First-principles data

Calculations on an In vacancy defect in monoclinic InGaZnO₄ (P2/m) (cation-ordered model, 6-fold O-coordinated In site, mean neighbour distance 2.19 Å, spin moment 2 μB at charge -1 and 1 μB at charge -2) with DFT-r2SCAN (remark: one charge is never the lowest (negative U); from an extrapolated curve; such barriers missed their lab check, and real ones can be far lower) yield a ΔEb for electron capture, q = -1 (classical, from potential energy curves along the configuration coordinate) of 0.44 eV, a Marcus barrier for electron capture in charge state -1 of 0.69 eV, a classical hole capture barrier at charge -2 from the configuration coordinate diagram of 0.01 eV and a non-radiative hole-capture barrier by Marcus theory, starting from charge state -2 of 0.00 eV. Calculations on the gas-phase reaction SiH3(OEt) → SiH3 + OEt with a collision-limit estimate on ωB97M-V//PBE0-D3(BJ) (remark: not checked against measurements) yield a log10 of an upper bound on the high-pressure rate constant in s⁻¹ at 200 °C of -31.5, a log10 of an upper bound on the high-pressure rate constant in s⁻¹ at 300 °C of -22.6 and a log10 of an upper bound on the high-pressure rate constant in s⁻¹ at 400 °C of -16.4. Calculations on the gas-phase dissociative electron attachment e⁻ + AlH2Cl → AlH2⁻ + Cl with B2GP-PLYP-D3(BJ)//ωB97X-D3(BJ) (remark: not checked against measurements) yield a thermochemical reaction threshold ΔE(0 K) of 4.16 eV. Calculations on an isolated pair of neutral P and Kr atoms (lowest electronic state found) with scalar-relativistic r²SCAN yield an energy of the highest occupied orbital at an internuclear distance of 3 Å of -6.01 eV, an energy of the highest occupied orbital at an internuclear distance of 3.25 Å of -6.32 eV and an energy of the highest occupied orbital at an internuclear distance of 3.5 Å of -6.50 eV. With HSE06 ΔSCF on r²SCAN+rVV10 geometries, we obtain for a C atom (in a molecule with no bond to the surface; bonded to 2 C and Si) of intact adsorbed SiPh(OMe)3 on a-SiO₂ with CH₃ bonded to surface Si at 4.1 groups/nm² (surface coverage 0.69 nm⁻²) (remark: its lab check passed, but had no case like this; one small patch, and a learned potential made the glass) a C 1s binding energy (referenced to the vacuum level of the adsorbate-free surface, calibrated to one measured line) of 288.78 eV. With PBE0-D3(BJ)//ωB97X-D3(BJ), we obtain for gaseous WH2Cl3 (name: trichlorodihydridotungsten) (remark: not checked against measurements; a structure keeps a stray imaginary mode) a vertical ionisation energy (VIE) of 8.42 eV, an ionization energy (adiabatic) of 8.20 eV, an electron affinity at the fixed neutral geometry of 1.69 eV and an EA_adiab of 2.20 eV. With r²SCAN+rVV10, we obtain for a single Rh adatom at an A step (with a square microfacet), with Ta in every second site of its edge, of Rh(111) (remark: this method missed its lab check on metal adatoms; the slab's magnetism may be an artefact; the added element's arrangement is assumed) an adatom binding energy at the foot of the step, relative to the free atom (negative if bound) of -5.839 eV. Calculations on dissociation of adsorbed cyclo[CH₂CH₂CH₂CH₂CH₂CH₂CH₂CH] into cyclo[CH₂CH₂CH₂CH₂CH₂CH₂CHCH]* and H* on Ru(0001) with harmonic transition-state theory on rev-vdW-DF2 (remark: this method missed its lab check on barriers) yield a base-10 logarithm of the forward reaction rate constant in s⁻¹ at 200 °C of 12.4, a base-10 logarithm of the forward reaction rate constant in s⁻¹ at 300 °C of 12.5, a base-10 logarithm of the forward reaction rate constant in s⁻¹ at 400 °C of 12.7 and a log₁₀(k_−1/s⁻¹), reverse step, per site with θ = 1 for each reacting adsorbate, T = 300 °C of 5.3.